Simulation summary

rutile GeO2, point defect Zn_Ge, charge +1, spin 3/2, about C2h symmetry, nucleus: Ge with 6 O at 1.82 to 1.93 Å, 1.93 Å from the atom with the most spin, mean of 2 alike by HSE06 hybrid DFT (remark: the isotropic part lacks core polarization) => isotropic ⁷³Ge hyperfine constant 4.89 MHz, anisotropic ⁷³Ge hyperfine coupling constant b (A∥ = a + 2b) -0.10 MHz
zinc-blende SiGe, (B_Si + F_i) complex, an ordered alloy, charge -1, spin 1/2, about C3v symmetry, nucleus: Ge with 4 Si at 2.39 to 2.40 Å, 3.32 Å from the atom with the most spin, mean of 3 alike by r2SCAN on HSE06 geometries (remark: this charge is never the stable one; probably depends on the cell's size; the isotropic part lacks core polarization) => isotropic ⁷³Ge hyperfine constant -16.4 MHz, anisotropic ⁷³Ge hyperfine coupling constant b (A∥ = a + 2b) 0.40 MHz
Ge-I, (Bi_Ge + P_Ge) complex, at the measured lattice, charge +1, spin 1/2, about Cs symmetry, nucleus: Ge with 4 Ge at 2.44 to 2.45 Å, 5.95 Å from the atom with the most spin, mean of 2 alike by DD-PBE0 on HSE06 geometries (remark: this charge is never the stable one; the isotropic part lacks core polarization) => isotropic ⁷³Ge hyperfine constant -14.5 MHz, anisotropic ⁷³Ge hyperfine coupling constant b (A∥ = a + 2b) -0.34 MHz